First-principles data

1. gas-phase abstraction reaction of IrCl(CO)3 with SiCl3 to give Ir(CO)3 and SiCl4: transition-state theory with Eckart tunneling on ωB97M-V//ωB97X-D3(BJ) (remark: not checked against measurements; overstated, as the saddle lies below the reactants; strong spin-orbit coupling is left out) log10 of the high-pressure-limit rate constant (cm³ molecule⁻¹ s⁻¹) at 100 °C -9.7, log10 of the high-pressure-limit rate constant (cm³ molecule⁻¹ s⁻¹) at 200 °C -10.0, log10 of the high-pressure-limit rate constant (cm³ molecule⁻¹ s⁻¹) at 300 °C -10.9, log10 of the high-pressure-limit rate constant (cm³ molecule⁻¹ s⁻¹) at 400 °C -11.6
2. hydrogen interstitial close to the amorphous HfO2/amorphous Al2O3 interface, 2.7 Å into the amorphous HfO2 from interface 1, bonded to 1 O at charge +1, bonded to 2 Hf at charge -1: HSE (remark: one site in one model; includes a wider rearrangement of the stack; the H stays a proton, with its electrons on the stack's own atoms; its depth differs with its charge; this method missed its lab check) effective Hubbard correlation energy U of the defect at charge 0 -2.81 eV
3. clean Rh(111) surface, surface Rh atom (bonded to H and 9 Rh, and to Al of the adsorbate; 0.1 Å above the adsorbate-free surface's top heavy atom; one of 3 alike) beside intact adsorbed AlH3(NMe3), coverage 1.01 per nm²: r2SCAN on r2SCAN+rVV10 geometries (remark: partly dissociated, with a bond stretched by over 18%) Bader atomic charge q(Rh) in the electronic ground state -0.32 e, Rh Bader charge (core-hole state, incl. hole charge) -0.37 e
4. amorphous In-Ga-Zn oxide (In:Ga:Zn = 1:4:1), Ga atom (bonded to 5 O; 3.34 Å from the defect) at an O vacancy holding one H (charge -1; as H on metal; the missing O was bonded to 1 In and 2 Ga; nearest metals In at 1.8 Å, Ga at 1.8 Å, Ga at 2.4 Å, Ga at 3.2 Å and Ga at 3.3 Å): HSE06 on r2SCAN geometries (remark: such values missed their lab check; a learned potential made the glass; metals trap two of the electrons, and in HSE06 such forms are almost never as stable as charge +1; the sign means little, as η is near 1) ⁷¹Ga NMR quadrupolar coupling parameter C_Q -4.7 MHz
5. monoclinic indium gallium zinc oxide InGaZnO4 (P2/m, #10), (F_i + W_In) complex, Ga and Zn ordered in rows, charge +1, spin 1/2, on the In site with 6 O at a mean 2.19 Å, about Cs symmetry, nucleus: Ga with 5 O at 1.86 to 2.09 Å, 3.64 Å from the atom with the most spin: DD-PBE0 on HSE06 geometries (remark: sensitive to the k-mesh; the isotropic part lacks core polarization) Fermi contact term for ⁶⁹Ga 10.9 MHz, axial hyperfine coupling constant b of ⁶⁹Ga (with A∥ = a + 2b) 0.55 MHz
6. V_N–2F complex near the interface of Si3N4 on the polar GaN faces, 1.4 Å into the GaN from interface 1, the Ga face, (0001), of GaN against Si3N4: r²SCAN (remark: one site in one model; the defect moves or rebonds away from this site; not checked against measurements) total energy gain from adding 2 free F atoms, charge state +1 throughout 9.24 eV, energy released on binding 2 free F atoms, EF = E_VBM of GaN 9.24 eV, energy released on binding 2 free F atoms, EF at mid-gap of GaN 9.25 eV, binding energy relative to 2 atomic F (positive if bound), EF = E_VBM + Eg of GaN 9.24 eV
7. bare rutile TiO2(110), reaction H2 → H* + H* (dissociative adsorption), 1.15 nm² cell: RPBE//r2SCAN+rVV10 (remark: r2SCAN+rVV10 missed its lab check on barriers; sensitive to the slab's thickness) barrier height referenced to the adsorbed state 1.00 eV, ΔETS with reactants at infinite separation as reference 1.07 eV, overall barrier height, largest energy difference between any state and a later, higher one 1.07 eV
8. β-Si3N4(0001) (OH: 6.0 nm⁻², NH: 6.0 nm⁻²), band of the torsion of CH3 bonded to N (mixed with the skeletal bend at Hf bonded to three N and O; 3 modes per cell) at the reacting site after the step O-H* + Hf(NMe2)4 → O-Hf(NMe2)3* + HNMe2, 1.5 nm² cell: GGA-PBEsol (remark: not checked against measurements; the product may have lower forms; less sure, as it couples to atoms that were held; rough, from few k-points) in-plane IR intensity per cell (x + y) 25 km/mol
9. reactant complex of the gas-phase abstraction Mo(PhMe)2 + H → Mo(cyclo[C(CH2)CHCHCHCHCH])(PhMe) + H2, doublet: PBE0-D3(BJ)//ωB97X-D3(BJ) (remark: not checked against measurements) enthalpy relative to the separated reactants at 298 K -1.3 kJ mol⁻¹
10. C substituting for O, with H added, near the a-HfO2/a-InGaZnO4 interface, 1.0 Å into the amorphous InGaZnO4 from interface 2: TASK (remark: one site in one model; a metastable level in HSE06; the glass itself may hold the carrier; the passivant doesn't stay bonded at the defect; includes a wider rearrangement of the stack; the same calculation in HSE06 missed its lab check) (+4/+3) charge transition level above the a-InGaZnO4 VBM 1.80 eV
11. the aqueous oxidation of the Si-Sb bond of SiF3-SbH2 (a cluster model of antimony-doped silicon) by HO2⁻, 3 further explicit waters, etchant at 1 mol/L, multistep oxidation: LC-ωPBE-D3(BJ)/SMD//B3LYP-D4 (remark: this method missed its lab check; the change with temperature is unreliable) log10 of the pseudo-first-order Eyring rate constant per bond in s⁻¹ at 80 °C and 1 mol/L etchant 7.3
12. amorphous SiO2 with 4.1 OH per nm², reaction O-H* + O-SiHCl2* → (O)2SiHCl* + HCl (later ligand exchange; following O-H* + SiHCl3 → O-SiHCl2* + HCl; the grafted Si is bonded to one O of the surface), 1.45 nm² cell: RPBE//r2SCAN+rVV10 (remark: r2SCAN+rVV10 missed its lab check on barriers; one patch of a glass that a learned potential made) kinetic barrier, largest minimum-to-TS energy rise 1.18 eV, reverse reaction barrier, largest minimum-to-saddle-point rise 1.08 eV
13. amorphous phase of LaAlO3, reaction Al-O + H2 → Al-H + H-O of one molecule with one Al-O bond, at one 1.76 Å bond picked for a low transition state, with the attacked Al bonded to 4 O, and the leaving O to 1 Al and 3 La at angles of 84°, 123° and 131° to the bond: r2SCAN+rVV10 (remark: a learned potential made the glass; other bonds change too; the attacked bond doesn't fully break; a higher saddle may lie on the way) zero-point energy (ZPE) contribution to the transition state energy, referenced to the isolated molecule and the empty glass 0.09 eV
14. extra oxygen atom in an interstitial position near the boundary between Al2O3 (amorphous) and In2O3(001) (bixbyite), 0.0 Å into the amorphous Al2O3 from interface 2, bonded to 2 Al + 1 O at charge +2, bonded to 4 In at charge -2: HSE (remark: one site in one model; the defect moves or rebonds away from this site; its depth differs with its charge; this method missed its lab check) effective Hubbard correlation energy U of the defect at charge -1 -1.03 eV
15. adsorbed CH on Al/Cu-terminated η2-CuAl(001), axes b < c < a, 1.23 nm² cell: RPBE//rev-vdW-DF2 (remark: not checked against measurements; the surface itself rearranges; at best metastable in rev-vdW-DF2; lies above a mixture of thinner and denser layers in rev-vdW-DF2) adlayer formation energy per adsorbate at 10.6/nm², with gaseous CH4 and H2 as reference states 2.36 eV
16. clean Si(001)-2×1, strained by +3.0% in its plane, neutral C atom on Si's site, 2.51 nm² cell: r2SCAN+rVV10 (remark: a bare dimer is flat rather than buckled in some state; on this stretched face a flat dimer may be lower) mean length of the C atom's bonds to the host (in the top atomic layer) 1.87 Å, mean length of the C atom's bonds to the host (in the second atomic layer) 2.00 Å, mean length of the C atom's bonds to the host (in the third atomic layer (between the dimer rows)) 2.04 Å, mean length of the C atom's bonds to the host (in the third atomic layer (under a dimer row)) 1.98 Å, mean length of the C atom's bonds to the host (in the fourth atomic layer (between the dimer rows)) 2.05 Å, mean length of the C atom's bonds to the host (in the fourth atomic layer (under a dimer row)) 1.98 Å
17. perovskite-phase CaTiO3 with 2 nitrogen substituted for oxygen and 1 oxygen vacancy for every 8 formula units, lowest arrangement found, stress-free, space group P1, pseudocubic axes a ≤ b ≤ c: LDA (remark: the same calculation in r2SCAN+rVV10 missed its lab check; the cell is polar, so this may be a frozen ferroelectric's response) soft-mode fraction of the ionic dielectric tensor component ε_ion,bb 0.17
18. 4-atom magnesium cluster on oxygen-covered Ru(0001) (1/4 monolayer, hcp hollows, 2×2), unreacted with the surface: r2SCAN+rVV10 (remark: this method missed its lab check; a larger cell may hold a lower, longer shape; rests on an intact structure that is metastable against reacting with the surface; the slab's magnetism may be an artefact) heaped or upright minus flat-lying energy difference 1.84 eV
19. P21/c monoclinic ZrO2 with cation-site V (3.12%) and anion-site N (1.56%), stress-free, one quasi-random Zr31VO63N cell: HSE (remark: not checked against measurements) min(apc, bpc, cpc) 5.147 Å, bpc (apc ≤ bpc ≤ cpc) 5.183 Å, longest pseudocubic lattice constant 5.321 Å
20. pristine Cu(111) after an uptake of 4.6 Br atoms nm⁻², recoil ejection of CuBr from the surface, kick along the outward normal to the group CuBr as a whole with ligands that it shared with its neighbours, which has 9 Cu-Cu and 2 Br-Cu bonds to the surface and whose Cu lies 2.02 Å below the highest atom, 0.66 nm² cell at 0 K: PBEsol on r2SCAN geometries (remark: the same calculation in r2SCAN missed its lab check on differences between elements' cohesive energies) unrelaxed removal energy of neutral CuBr (all atoms fixed) 5.06 eV
21. zincblende CdTe, Pb_Cd center: G0W0 from r2SCAN + r2SCAN+rVV10 relaxation energies (remark: spin-orbit coupling matters here, and is left out; a charge may not be stable; not converged with the cell's size; not checked against measurements) (+2/+1) thermodynamic transition level above the valence band edge 0.10 eV
22. Zr(NMe2)4 adsorbed on a free monolayer of h-BN, coverage 0.74 per nm², intact: RPBE-D3//r2SCAN+rVV10 (remark: not checked against measurements) adsorption energy, defined as E(adsorbate/surface) − E(surface) − E(free adsorbate) -0.65 eV
23. reactant complex of the gas-phase abstraction CuI + SiCl3 → Cu + SiCl3I, doublet: ωB97M-V//ωB97X-D3(BJ) (remark: not checked against measurements) enthalpy relative to the separated reactants at 298 K -110.4 kJ mol⁻¹
24. an O vacancy near the interface of SiO2 on the polar faces of 4H-SiC, 5.2 Å into the amorphous SiO2 from interface 1, the Si face, (0001), of 4H-SiC against SiO2, total charge 0, reaction: Si-Si + NH3 → Si-NH2 + H-Si: r²SCAN (remark: one path at one site in one model; an end point may not be fully relaxed; the path dips below its start; the reactants have a lower arrangement; not checked against measurements) energy change of the reaction (products minus reactants) -1.59 eV
25. otherwise H-saturated Si(110), reaction C2H2(g) → C2H2* (addition to dangling bonds; one C atom bonds to each site) at two top atoms that face each other across a trough (bare Ge and bare Ge), 1.25 nm² cell: transition-state theory on RPBE//r2SCAN+rVV10 (remark: r2SCAN+rVV10 missed its lab check on barriers; a lower path may exist) log10(rate/s⁻¹) per free site from the gas at 1 Torr, 400 °C 1.9, log10(rate/s⁻¹) per free site from the gas at 1 Torr, 600 °C 2.5, log10(rate/s⁻¹) per free site from the gas at 1 Torr, 800 °C 2.9, log10(rate/s⁻¹) per free site from the gas at 1 Torr, 1000 °C 3.2
26. monoclinic HfO2 (P21/c, #14), (S_O + Nb_Hf) complex, charge +1, on the O site with 3 Hf at 2.04 to 2.14 Å: r²SCAN q_Bader(O) for one atom 3.1 Å from the defect center -1.29 e, q_Bader(Hf) for one atom 3.3 Å from the defect center 2.66 e, q_Bader(Hf) for one atom 3.4 Å from the defect center 2.56 e, 3-atom average of the O net atomic charge (Bader) at 3.4 Å from the defect center -1.35 e, 2-atom average of the O net atomic charge (Bader) at 3.8 Å from the defect center -1.29 e, q_Bader(Hf) for one atom 4.3 Å from the defect center 2.66 e
27. α-Al2O3 (R-3c), In on Al's site, net spin 1 μB at charge +1 and 0 μB at charge 0: DD-r2SCAN (remark: from an extrapolated curve; such barriers missed their lab check, and real ones can be far lower) classical hole trapping barrier from configuration-coordinate potential energy curves, defect charge 0 before capture 0.00 eV, Marcus barrier for hole capture in charge state 0 0.01 eV
28. cubic Fe (Im-3m, #229), (100) cleavage through a layer of substitutional Si on Fe sites, 3.22 Si per nm² or 1 per 4 primitive cells of the plane, neutral cell, cut between atomic planes 1.39 Å apart: RPBE on rescaled PBEsol geometries (remark: the same calculation in PBEsol missed its lab check) change in relaxed cleavage energy per silicon atom (energy of segregation from the crystal to the cleaved surface, negative means embrittlement) -0.41 eV, relative change in relaxed work of separation with respect to the pure crystal -4.5 %
29. antiferrodistortive O3SrTi, Pt_Ti center, charge +1, spin 1/2, about C1 symmetry, nucleus: O with 1 Pt at 1.95 Å, 1 Ti at 2.01 Å and 2 Sr at 2.65 to 2.69 Å, 1.95 Å from the atom with the most spin: r2SCAN on HSE06 geometries (remark: some of the distortion may be the host's own) oxygen-17 quadrupole coupling constant (QCC) -6.63 MHz, site spin magnetisation (Voronoi-cell integration) 0.093 electrons
30. hexagonal hafnium boride HfB2 (P6/mmm, #191), nitrogen trapped by the hafnium vacancy: PBEsol on rescaled r2SCAN geometries (remark: not checked against measurements) log10 of the vacancy concentration per host atom required to trap 50% of the N at 100 °C -17.0, log10 of the vacancy concentration per host atom required to trap 50% of the N at 400 °C -9.8, log10 of the vacancy concentration per host atom required to trap 50% of the N at 800 °C -6.5
31. breaking of the Si-O bond in a cluster model of SiO2, Si(OSiH3)F2-OSiH3, on reaction with H3PO4 in the aqueous phase, no further explicit waters, etchant at 1 mol/L, associative path: ωB97M-V/SMD//B3LYP-D4 (remark: this method missed its lab check) ΔG‡ component at 25 °C from the electronic energy in vacuum 1.0 kJ mol⁻¹, ΔΔG‡_solv (continuum model, 25 °C) 4.9 kJ mol⁻¹, ΔZPE‡ at 25 °C -1.2 kJ mol⁻¹, thermal enthalpy term in the activation free energy at 25 °C -3.1 kJ mol⁻¹, ΔG‡ − ΔH‡ at 25 °C (entropic term, −TΔS‡) 61.2 kJ mol⁻¹
32. interstitial H in amorphous In2O3 (in cells of 150 atoms), 150-atom sample no. 6, Fermi level at the conduction band minimum, against ½H2: DD-PBE0 (remark: a learned potential made the glass; the activation energy is too high, to judge by measurements on In-Ga-Zn oxides) formation plus migration energy for long-range diffusion, from the lowest-energy site, charge state +1 -0.03 eV